MnCo4Al2Ga (Pmmm) by DFT (PBEsol) → net magnetic moment 0.54 μB/atom
NpSb$_2$ (P4/nmm, no. 129) by DFT (PBEsol) (remark: not the ground state; without LO-TO splitting) → highest zone-center phonon frequency 152 cm-1
Cs$_2$RbIrO$_6$ (Fm$\bar{3}$m, no. 225) by DFT-LDA → Poisson's ratio (Hill average) 0.326, longitudinal speed of sound in a polycrystal 3.774 km/s, transverse speed of sound in a polycrystal 1.918 km/s, elastic Debye temperature 245.7 K
WSe$_3$ (P4/mbm, no. 127) by PET-OMAD-S (machine-learned potential) (remark: without LO-TO splitting) → highest zone-center phonon frequency 346 cm-1
ordered LaSc$_3$Sb$_{0.5}$As$_{3.5}$ (Imm2, no. 44) by SevenNet-l3i5 (machine-learned potential) → formation energy -1.31 eV/atom
InAlCl6 (C2) by r²SCAN+rVV10 → volume 24.1 Å³/atom
Al$_6$Si$_5$ (R$\bar{3}$c, no. 167), at 10 gigapascals by DFT-LDA → calculated smallest direct gap 1.023 eV
Cd3Mg2Se3Te2 (R3m), at 4 GPa by DFT (r2SCAN) → lattice constant a 3.992 Å, lattice constant c 49.47 Å, density 6.405 g/cm³, mean distance to the nearest neighbour 2.806 Å, mean distance from the Mg site to its 6 nearest neighbours 2.777 Å